Calculated properties

amorphous InZnO_x (In/Zn = 1/5), Zn atom (bonded to 4 O; 3.59 Å from the defect) at interstitial H (charge +1; as a hydroxyl; nearest metals Zn at 2.4 Å, Zn at 2.5 Å, Zn at 2.5 Å, Zn at 2.6 Å and Zn at 2.6 Å) by HSE06 on r2SCAN geometries (remark: such values missed their lab check; a learned potential made the glass; includes a lasting rearrangement of the glass) → quadrupole coupling C_Q of ⁶⁷Zn 12.8 MHz
a-InGaZnO (In:Ga:Zn = 5:1:6), Zn atom (bonded to 4 O; 3.23 Å from the defect) at an O vacancy (charge 0; the missing O was bonded to 3 In and 1 Zn; nearest metals Zn at 1.6 Å, In at 2.1 Å, In at 2.3 Å, In at 2.8 Å and In at 2.9 Å) by HSE06 on r2SCAN geometries (remark: such values missed their lab check; a learned potential made the glass; the sign means little, as η is near 1) → quadrupole coupling C_Q of ⁶⁷Zn 17.4 MHz
amorphous Ga-Zn oxide (Ga:Zn = 1:2), Zn atom (bonded to 3 O and 1 H; to 3 O without the defect; 1.74 Å from the defect) at interstitial H (charge -1; as H on metal; nearest metals Ga at 1.6 Å, Zn at 1.7 Å, Zn at 2.8 Å, Ga at 3.1 Å and Zn at 3.4 Å) by LAK on r2SCAN geometries (remark: such values missed their lab check; a learned potential made the glass; usually not the lowest form at this charge; includes a lasting rearrangement of the glass) → quadrupole coupling C_Q of ⁶⁷Zn -24.8 MHz
amorphous In-Ga-Zn oxide (In:Ga:Zn = 2:1:3), Zn atom (bonded to 5 O; 3.28 Å from the defect) at an O vacancy holding one H (charge -1; as H on metal; the missing O was bonded to 2 In and 1 Ga; nearest metals In at 1.9 Å, Ga at 1.9 Å, In at 2.4 Å, Zn at 2.6 Å and Zn at 3.3 Å) by HSE06 on r2SCAN geometries (remark: such values missed their lab check; a learned potential made the glass; it may ionize in a larger cell; metals trap two of the electrons, and in HSE06 such forms are almost never as stable as charge +1) → quadrupole coupling C_Q of ⁶⁷Zn -12.1 MHz
a-InGaZnO (In:Ga:Zn = 2:3:1), Zn atom (bonded to 4 O; 3.51 Å from the defect) at an O vacancy holding one H (charge -1; as H on metal; the missing O was bonded to 1 In, 2 Ga and 1 Zn; nearest metals Ga at 1.6 Å, Ga at 1.8 Å, Zn at 2.5 Å, In at 2.8 Å and Ga at 3.3 Å) by r²SCAN (remark: such values missed their lab check; a learned potential made the glass; metals trap two of the electrons, and in HSE06 such forms are almost never as stable as charge +1) → quadrupole coupling C_Q of ⁶⁷Zn -20.0 MHz, field-gradient asymmetry η 0.74
amorphous Ga-Zn oxide (Ga:Zn = 5:1), Zn atom (bonded to 4 O; 3.91 Å from the defect) at interstitial H (charge -1; as a hydroxyl; nearest metals Ga at 2.4 Å, Ga at 2.5 Å, Ga at 2.6 Å, Ga at 2.6 Å and Ga at 2.9 Å) by HSE06 on r2SCAN geometries (remark: such values missed their lab check; a learned potential made the glass; metals trap two of the electrons; includes a lasting rearrangement of the glass) → quadrupole coupling C_Q of ⁶⁷Zn 21.5 MHz
amorphous In-Zn oxide (In:Zn = 2:1), Zn atom (bonded to 4 O at 1.94 to 2.03 Å), defect-free, quenched sample 4 by LAK on r2SCAN geometries (remark: such values missed their lab check; a learned potential made the glass) → quadrupole coupling C_Q of ⁶⁷Zn 11.3 MHz
amorphous In-Zn oxide (In:Zn = 1:3), Zn atom (bonded to 3 O at 1.88 to 1.92 Å), defect-free, quenched sample 6 by LAK on r2SCAN geometries (remark: such values missed their lab check; a learned potential made the glass) → quadrupole coupling C_Q of ⁶⁷Zn 56.0 MHz